TaMoO5 in C2/c by r2SCAN meta-GGA → shear modulus 94 GPa, Young's modulus 246 GPa
α-quartz GeO2 by HSE06 hybrid DFT → formation energy -1.68 eV/atom [experimental value: formation enthalpy -1.917 eV/atom (hexagonal)]